compound  space group  system  method  remark  result
the aqueous cleavage of the Si-Si bond of SiH2F-SiH3 (a cluster model of silicon) by water (helped by NH3)  -  3 further explicit waters, etchant at 1 mol/L, associative path  LC-ωPBE-D3(BJ)/SMD//B3LYP-D4  this method missed its lab check; the change with temperature is unreliable  log10 of the Eyring rate per bond in s⁻¹ (80 °C, 1 mol/L of etchant) 3.6
zincblende SiC  -  complex formed by nitrogen on the carbon site and hydrogen in an interstitial position, 3C polytype, charge 0, C2v symmetry, local vibrational mode: the 2nd highest of 4  r²SCAN  -  harmonic wavenumber 1457 cm-1; harmonic wavenumber (D in place of the defect's H) 1068 cm-1; harmonic wavenumber (¹⁵N in place of ¹⁴N at the defect's N) 1455 cm-1
As_Si + H near the HfO2/SiO2/Si0.75Ge0.25(001) interface, Si0.75Ge0.25 pseudomorphically strained to Si  -  Si0.75Ge0.25 side, 3.1 Å from interface 1, i.e. the upper (001) face of Si0.75Ge0.25 meeting SiO2  r²SCAN  one site in one model; the passivant doesn't stay bonded at the defect; not checked against measurements  binding energy (positive if bound) relative to interstitial H 6.6 Å into the Si0.75Ge0.25 (Fermi level at the VBM of Si0.75Ge0.25) 0.22 eV; binding energy (positive if bound) relative to interstitial H 6.6 Å into the Si0.75Ge0.25 (Fermi level at mid-gap of Si0.75Ge0.25) 0.79 eV; binding energy (positive if bound) relative to interstitial H 6.6 Å into the Si0.75Ge0.25 (Fermi level at the CBM of Si0.75Ge0.25) 0.81 eV
reaction AlH3(N(CH3)3)* → AlH3* + N(CH3)3* on Al/Ir-terminated IrAl(110) precovered with 15.6 Ir per nm²  -  lateral cell area: 1.02 nm²  harmonic transition-state theory on rev-vdW-DF2  this method missed its lab check on clean surfaces' barriers; no saddle, and the path may rise further; may be too fast, as any rise to the separated fragments isn't counted  log10 of the reaction probability per collision from the gas (300 °C) 0.0
amorphous Ga-Zn oxide (Ga:Zn = 1:5)  -  Ga atom (neighbours O at 1.83, 1.83, 1.89 and 1.90 Å; nearest metal Ga at 3.15 Å; 4.43 Å from the defect) at an O vacancy holding one H (charge 0; as H on metal; the missing O was bonded to 2 Ga and 1 Zn; nearest metals Ga at 1.8 Å, Ga at 1.8 Å, Zn at 1.9 Å, Zn at 3.3 Å and Zn at 3.4 Å)  LAK on r2SCAN geometries  a learned potential made the glass; it may ionize in a larger cell; this form is never the stable one in HSE06  net s spin on the atom (in its PAW sphere) 0.002 electrons; net p spin on the atom (in its PAW sphere) 0.001 electrons; net d spin on the atom (in its PAW sphere) 0.000 electrons
reaction RuCp2* → Ru(cyclo[CCHCHCHCH])(Cp)* + H* on Al-terminated RuAl(100) precovered with 2.5 (Cp) per nm²  -  lateral cell area: 1.61 nm²  harmonic transition-state theory on r2SCAN+rVV10//rev-vdW-DF2  the same calculation in rev-vdW-DF2 missed its lab check on clean surfaces' barriers; the saddle has no imaginary mode on a rigid slab; the barrier may be too low, as DFT didn't follow the whole path; DFT didn't follow the whole path; may be too fast, as any rise to the separated fragments isn't counted  log10 of the forward rate constant in s⁻¹ (200 °C) -5.7; log10 of the forward rate constant in s⁻¹ (300 °C) -2.8; log10 of the forward rate constant in s⁻¹ (400 °C) -0.7; log10 of the reaction probability per collision from the gas (300 °C, if the layer doesn't block it) -13.2
diamond (C)  -  complex formed by a substitutional nitrogen impurity and a substitutional silicon impurity, charge 0, spin 1/2, about Cs symmetry, nucleus: C with 4 C at 1.53 to 1.55 Å, 2.34 Å from the atom with the most spin, mean of 2 alike  r2SCAN on HSE06 geometries  in a test radical the isotropic part was over 25% off the all-electron value  isotropic ¹³C hyperfine coupling a 41.3 MHz; axial ¹³C hyperfine coupling b (A∥ = a + 2b) 3.39 MHz
amorphous In-Ga-Zn oxide (In:Ga:Zn = 5:1:3)  -  O atom (bonded to 1 In, 1 Ga and 2 Zn; 3.21 Å from the defect) at an O vacancy (charge 0; the missing O was bonded to 2 In and 2 Zn; nearest metals Zn at 1.6 Å, Zn at 1.7 Å, In at 2.0 Å, In at 2.3 Å and Ga at 3.3 Å)  r²SCAN  not checked against measurements; a learned potential made the glass; the structure isn't a minimum in HSE06; with the core hole its sign may differ  initial-state O 1s binding-energy shift (relative to its element's mean in the defect-free film) 0.73 eV; initial-state O 1s binding-energy shift (relative to the same atom without the defect) 0.11 eV
ordered Hf0.5Zr0.5O2  Pc, no. 7  nitrogen on the oxygen site, O site, 2 Hf + 1 Zr neighbours at a mean 2.11 Å, net moment 1 μB at charge +2 and 0 μB at charge +1, metastable form at charge +2  r2SCAN + one-dimensional multiphonon theory with HSE06 coupling  other routes probably dominate; such values missed their lab check badly, and real capture can be far faster  direct multiphonon capture cross-section at 300 K (electron capture at charge +2) 2.4e-24 cm²
polar orthorhombic (Pca21) Hf0.5Zr0.5O2 with Ba on 3.12% of the cation sites and compensating vacancies on 1.56% of the O sites  -  Zr16Hf15BaO63 SQS (one configuration), (001) film strained biaxially by -1%, collective polarization reversal, anions crossing the cation planes, Pbcm-mediated  r2SCAN+rVV10  -  mean travel of the anions relative to the cations 0.662 Å; effective charge of an anion over its travel -2.01 e
alpha-quartz SiO2  P3221, no. 154  complex formed by sulfur on the oxygen site and an oxygen monovacancy, charge -1, spin 1/2, about C1 symmetry, nucleus: O with 2 Si at 1.60 to 1.62 Å, 3.17 Å from the atom with the most spin  HSE  a lower, rearranged state exists  principal ¹⁷O hyperfine value (smallest in size) -18.6 MHz; principal ¹⁷O hyperfine value (middle in size) -18.7 MHz; principal ¹⁷O hyperfine value (largest in size) -23.2 MHz; core-polarization part of the isotropic ¹⁷O hyperfine coupling 0.66 MHz
reaction chd* → cyclo[CH2CHCHCHCHCH]* + H* on Rh(111) precovered with 11.9 H per nm²  -  1.01 nm² cell, chd: 1,3-cyclohexadiene  optB88-vdW//rev-vdW-DF2  the same calculation in rev-vdW-DF2 missed its lab check on clean surfaces' barriers; the clean surface's value is doubtful  energy of the transition state less that on the clean surface, both relative to the gas 0.71 eV